Calculations on W4Ru2CoCu (Amm2) (+1% uniaxial strain along [001]) with r²SCAN yield a longest distance from Ru to its first shell of neighbours of 2.756 Å and a mean transverse strain of -0.304 %.
With HSE06+D3, we obtain for monoclinic C6H6INO (P2_1) (at 0.5 GPa) a longest distance from C to its first shell of neighbours of 1.501 Å and a change in volume of -4.450 %.
With LDA, we obtain for rhombohedral intermetallic Ca2Co3Au (R-3m) a net magnetic moment of 0.5 μB/atom.
With MACE-MPA-0 (machine-learned potential), we obtain for SnHf2SSe5 (Cm) (remark: doubtful: it includes the strain energy of another functional's geometry) a formation energy of -1.0 eV/atom.